Simulation summary

[r²SCAN] HfTa3Se5O3 (#25) (remark: doubtful: it includes the strain energy of another functional's geometry): formation enthalpy = -1.59 eV/atom
[GGA-PBEsol] BST 50/50 (BaSrTi2O6) (#160): formation enthalpy = -3.24 eV/atom
[r²SCAN] HfMoSi (Pnma) (remark: doubtful: it includes the strain energy of another functional's geometry): formation enthalpy = -0.74 eV/atom
[r²SCAN+D4] CdZnSe2 (P3m1) (remark: doubtful: it includes the strain energy of another functional's geometry): formation enthalpy = -0.75 eV/atom
[GGA-PBE] Mo2SeS3, 2D form (remark: doubtful: it includes the strain energy of another functional's geometry): formation enthalpy = -0.82 eV/atom
[PET-MAD-S 1.6 (machine-learned potential)] CaGaN (P4/nmm): formation enthalpy = -0.86 eV/atom
[rev-vdW-DF2] CdGeSe2 (#160), 2D form, number of layers: 1: formation enthalpy = -0.11 eV/atom
[PET-OMat-S (machine-learned potential)] BaPbSn2S4 (#12): formation enthalpy = -0.85 eV/atom